Computed values

formula; space group; case; method; remark; result
VFe6Ir; #123; -; r2SCAN; doubtful; "density of states within about 0.4 eV of the Fermi level 0.461 states/eV per atom; spin polarisation near the Fermi level -8.32 %; largest spin moment on one atom 2.854 μB"
Ca3CoIn3Sn2; #189; substitutional Cd impurity at the Sn site (Cd_{Sn}), substitution level 1/6; r²SCAN+SOC; -; density of states within about 0.4 eV of the Fermi level 0.548 states/eV per atom
NiCu2Al; #139; -; r2SCAN; -; density of states within about 0.4 eV of the Fermi level 0.419 states/eV per atom
Sr2MgIn7; #115; neutral interstitial Sr (Sr_{i}), 40-site supercell; vdW-DF-cx; -; density of states within about 0.4 eV of the Fermi level 0.346 states/eV per atom